r2SCAN+rVV10 predicts that a 4-layer WSe2 slab with the stacking sequence AbA BcB CbC BcB (stacking order: bottom → top, anions: uppercase) has an interlayer spacing between layers 1 and 2 from the bottom (nearest atomic planes) of 3.274 Å, an interlayer spacing between layers 2 and 3 from the bottom (nearest atomic planes) of 3.256 Å and an interlayer spacing between layers 3 and 4 from the bottom (nearest atomic planes) of 3.259 Å.
r2SCAN+rVV10 gives 7L-MoSe2 in the AbA/BcB/CaC/AbA/BcB/CaC/AbA stacking configuration (stacking order: bottom → top, anions: uppercase) an interlayer spacing between layers 1 and 2 from the bottom (nearest atomic planes) of 3.253 Å, an interlayer spacing between layers 2 and 3 from the bottom (nearest atomic planes) of 3.243 Å, an interlayer spacing between layers 3 and 4 from the bottom (nearest atomic planes) of 3.239 Å, an interlayer spacing between layers 4 and 5 from the bottom (nearest atomic planes) of 3.239 Å, an interlayer spacing between layers 5 and 6 from the bottom (nearest atomic planes) of 3.242 Å and an interlayer spacing between layers 6 and 7 from the bottom (nearest atomic planes) of 3.252 Å.
optB86b-vdW gives a 4-layer stack of H-MoTe2 in AbA BcB AbA BaB stacking (stacking order: bottom → top, anions: uppercase) (remark: not checked against measurements) an interlayer spacing between layers 1 and 2 from the bottom (nearest atomic planes) of 3.448 Å, an interlayer spacing between layers 2 and 3 from the bottom (nearest atomic planes) of 3.453 Å and an interlayer spacing between layers 3 and 4 from the bottom (nearest atomic planes) of 3.408 Å.
LDA gives a 5-layer stack of BN in Ab Bc Ca Ac Ca stacking (sites lettered from the bottom, anions in capitals) (remark: not checked against measurements) an interlayer spacing between layers 1 and 2 from the bottom (nearest atomic planes) of 3.228 Å, an interlayer spacing between layers 2 and 3 from the bottom (nearest atomic planes) of 3.234 Å, an interlayer spacing between layers 3 and 4 from the bottom (nearest atomic planes) of 3.253 Å and an interlayer spacing between layers 4 and 5 from the bottom (nearest atomic planes) of 3.247 Å.
LDA gives 8 ML WS2 in the AbA BcB CaC AbA BcB CaC AbA BcB stacking arrangement (stacking order: bottom → top, anions: uppercase) (remark: not checked against measurements) an interlayer spacing between layers 1 and 2 from the bottom (nearest atomic planes) of 2.937 Å, an interlayer spacing between layers 2 and 3 from the bottom (nearest atomic planes) of 2.939 Å, an interlayer spacing between layers 3 and 4 from the bottom (nearest atomic planes) of 2.938 Å, an interlayer spacing between layers 4 and 5 from the bottom (nearest atomic planes) of 2.937 Å, an interlayer spacing between layers 5 and 6 from the bottom (nearest atomic planes) of 2.938 Å and an interlayer spacing between layers 6 and 7 from the bottom (nearest atomic planes) of 2.939 Å.
LDA predicts that a three-layer MoSe2/WSe2/WSe2 vdW heterostack with MoSe2 at the bottom and stacking order AbA-BaB-AcA (stacking listed bottom to top, anions in uppercase, layers strained to a common in-plane lattice constant) (remark: not checked against measurements) has an interlayer spacing between layers 1 and 2 from the bottom (nearest atomic planes) of 3.059 Å and an interlayer spacing between layers 2 and 3 from the bottom (nearest atomic planes) of 3.088 Å.
LDA gives a 5-layer stack of MoS2 in AbA BcB CaC BcB CbC stacking (stacking order: bottom → top, anions: uppercase) (remark: not checked against measurements) an interlayer spacing between layers 1 and 2 from the bottom (nearest atomic planes) of 2.893 Å, an interlayer spacing between layers 2 and 3 from the bottom (nearest atomic planes) of 2.896 Å, an interlayer spacing between layers 3 and 4 from the bottom (nearest atomic planes) of 2.898 Å and an interlayer spacing between layers 4 and 5 from the bottom (nearest atomic planes) of 2.926 Å.